First-principles data

## tetragonal CaLaIn$_2$ in I4/mmm, tetragonal
PBE results
magnetic moment per atom: 0.00 μB/atom

## monoclinic CaGa$_2$SiO$_6$ in P2$_1$, monoclinic
r²SCAN results
magnetic moment per atom: 0.00 μB/atom

## TeI in C2/m
r2SCAN+rVV10 with independent particles and HSE06's gap results
high-frequency dielectric constant ε$_∞$ in the independent-particle approximation: 12.10
difference in optical absorption threshold between polarizations: 0.54 eV
theoretical maximum solar cell efficiency for a film 500 nm thick: 22.0 %
absorption coefficient at 589 nm: 32.85 per μm
lab value: TeI (α, P-1): electronic permittivity 12

## cubic Na$_3$AsS$_3$ in P2$_1$3, cubic
r2SCAN, of the electrons alone, at long wavelengths results
optical anisotropy Δn: 0.000
optical refractive index: 2.061